## fluorinated m-HfO2 (001) slab, 7.6 bridging F/nm², then 0.9/nm² O each exchanged for 2 F, recoil ejection of HfF3 from the surface, whole HfF3 group kicked away from the surface along its normal, ligands shared with neighbours included, 4 Hf-O and 3 F-Hf surface bonds, Hf 2.30 Å below the topmost atom, 1.06 nm² slab cell at 0 K
r2SCAN+rVV10 on r2SCAN geometries results
remark: not checked against measurements
frozen-geometry removal energy E_rem of neutral HfF3: 16.56 eV

## Si(111), with one H on each top Si atom, then modified (added H: 1.7 per nm²), recoil ejection of H from the surface, kick along the outward normal to the H atom, which has 1 H-Si bond to the surface and is outermost, 1.15 nm² cell at 0 K
r²SCAN results
remark: this method missed its lab check on differences between elements' cohesive energies
frozen-geometry removal energy E_rem of neutral H: 3.45 eV

## pristine Al(111) after an uptake of 3.6 H atoms nm⁻², recoil ejection of AlH from the surface, 0.83 nm² cell, 0 K, initial velocity along the outward normal given to the whole AlH unit, which is anchored by 6 Al-Al bonds and whose Al sits 1.61 Å below the top atom
PBEsol on r2SCAN geometries results
remark: the same calculation in r2SCAN missed its lab check on differences between elements' cohesive energies
frozen-geometry removal energy E_rem of neutral AlH: 3.35 eV

## pristine Cu(110) after an uptake of 1.4 Br atoms nm⁻², recoil ejection of Br from the surface, outward normal impulse on an outermost bromine atom bound to the surface via 2 copper neighbors, 0.72 nm² simulation cell at 0 K
r²SCAN results
remark: this method missed its lab check on differences between elements' cohesive energies
frozen-geometry removal energy E_rem of neutral Br: 3.44 eV